Computed values

## Si dangling bond (backed by two Si and one O) with B in place of the Si near the interface of HfO2/SiO2 on Si(001), distance from interface 1 0.6 Å, within Si, upper (001) face adjoining SiO2
HISS results
remark: one site in one model; not checked against measurements
passivation reaction energy (negative if exothermic) exchanging atoms with α-rhombohedral B and Si (Fermi level at mid-gap of Si): -0.30 eV

## α-cristobalite SiO2(101) with 4.9 single silanols per nm², band of the Si-O stretch of OH bonded to Si (mixed with the bend of OH bonded to Si; one mode per cell) at the reacting site after the step O-HfCl3* + H2O → O-HfCl2(OH)* + HCl (earlier: HfCl4 binds at O-H and loses Cl as HCl), 1.6 nm² cell
DFT (PBEsol) results
remark: such values missed their lab check in r2SCAN+rVV10; the product may have lower forms
harmonic wavenumber: 937 cm-1

## Ru(cyclo[C(CH2CH2)CHCHCHCHCH])(chd)* dissociation on Ru(10-15) (forming Ru(chd)* + cyclo[C(CH2CH2)CHCHCHCHCH]*), chd: 1,3-cyclohexadiene
rev-vdW-DF2 results
remark: this method missed its lab check; a bond is so stretched that an adsorbate may be little more than its pieces; no saddle, and the path may rise further
energy of the proposed path's top above the adsorbed reactant: 0.00 eV

## gaseous BBrI2⁻, doublet, anion of: bromodiiodoborane
ωB97X-D3(BJ) results
zero-point energy: 0.120 eV